Calculated properties

## Cu2GeTe3 (space group Fdd2), neutral Cu vacancy (site 2 of 3), 24-atom cell, from the pure elements
r²SCAN results
E_f: 0.40 eV

## Pu2Pt (001) (space group Pnma), 18.4 Å thick layer
LDA results
average DOS within approximately ±0.2 eV of the Fermi level: 4.218 states/eV per atom
degree of spin polarisation around EF: 86.95 %
largest single-site spin moment (m_max): 5.162 μB

## ordered Mg0.25Cd0.625Hg0.125S (space group Fmm2)
LAK results
remark: doubtful: it includes the strain energy of another functional's geometry
heat of formation: -1.01 eV per atom

## NbRhSi (space group Pnma)
TM results
average DOS within approximately ±0.4 eV of the Fermi level: 0.413 states/eV per atom

## BaAgBiS3 (space group P21/m), (100) surface, 8.2 Å film
r²SCAN results
valence band maximum below the vacuum level: 5.01 eV

## La3Au2Cu4 (space group C2/m), neutral antisite lanthanum on the gold sublattice (La_Au), calculated in a cell of 27 atoms
r2SCAN+SOC results
average DOS within approximately ±0.4 eV of the Fermi level: 0.713 states/eV per atom

## Sr2BiF2, (101)-oriented film, thickness ≈ 8 Å, indices referred to the ordered cell, H substituted for the outermost F
r²SCAN results
remark: doubtful
average DOS within approximately ±0.2 eV of the Fermi level: 0.289 states/eV per atom

## AlBN2 (010) (space group Pc), 11.3 Å thick layer
LDA results
calculated minimum vertical band gap: 3.058 eV